BaSrZn2Si2 (P-3m1) / r2SCAN / electronic DOS at the Fermi energy 0.21 per eV per atom
BaIn2GaGe (Imm2) / r2SCAN / ρλ figure of merit along the worst transport axis 117 ×10⁻¹⁶ Ω m²
Nb2Ni5Te6 (P-1) / r2SCAN / volume 22.2 Å³/atom
Sc4MgCu2Au (R-3m) / r2SCAN / dNN(Sc–Cu) 2.79 angstrom / dNN(Sc–Au) 2.81 angstrom / dNN(Sc–Mg) 2.95 angstrom
RbPbAuS2 (Cmme) / r²SCAN+rVV10 / heat of formation -0.68 eV per atom
Mg2NiRh (P4/mmm) / r2SCAN / intensity reflection coefficient at 450 nm 55 % / intensity reflection coefficient at 550 nm 63 % / intensity reflection coefficient at 633 nm 64 % / intensity reflection coefficient at 650 nm 65 %
SrZrZn4 (P6/mmm) / r2SCAN / wavelength of the dip in reflectivity 660 nm / reflectivity at the dip 48 %
Dy6CrSi2S14 (P1) / r2SCAN / average partial charge on dysprosium by Bader partitioning 1.98 e / average partial charge on chromium by Bader partitioning 1.20 e / average partial charge on silicon by Bader partitioning 2.72 e / average partial charge on sulfur by Bader partitioning -1.32 e